Computed values

Task: estimate the transition-state theory on rev-vdW-DF2//r²SCAN+rVV10 result for the reaction O-H* + GaMe3 → O-GaMe2* + CH4 (GaMe3 = trimethylgallium) at a full inhibitor layer of butanethiol (bound by BuSH + OH* → C4H9S* + H2O; 3.3 per nm²), less one molecule per cell, on amorphous HfO₂ with 6.7 OH per 100 Å² of surface (1.19 nm² supercell, gas pressure 10 Pa) (remark: not checked against measurements; one patch of a glass that a learned potential made; with estimated vibrations).
Answer: log10 of the net rate per site in s⁻¹, ignoring competing reactions (150 °C) -2.3, log10 of the net rate per site in s⁻¹, ignoring competing reactions (250 °C) -2.3 and log10 of the net rate per site in s⁻¹, ignoring competing reactions (350 °C) -2.2